{"formula": "amorphous SiO2 with 1.4 free OH per nm²", "case": "one impact of a neutral 25 eV Ne atom, incident along the normal, aimed at a point 0.1 Å from the highest Si atom, on a line that passes 1.28 Å from O at the top and 1.96 Å from H 0.1 Å above the top, slab at 0 K", "xc": "r²SCAN molecular dynamics", "remark": "not checked against measurements; the total energy wasn't well conserved; one trajectory, not a mean; a learned potential made the glass", "kinetic energy of the reflected Ne [eV]": 7.78, "share of its energy that the reflected Ne keeps [%]": 31.1}